DFT results

1. alpha-Al2O3 (R-3c), C on O's site, charge -2, C1 symmetry, local vibrational mode: the highest of 2: r²SCAN share of the mode's kinetic energy (on the defect's C) 0.81, share of the mode's kinetic energy (on an Al 1.87 Å from the defect's C) 0.06, share of the mode's kinetic energy (on an Al 1.89 Å from the defect's C) 0.03, angle of the motion from the c axis (for the defect's C) 45 degrees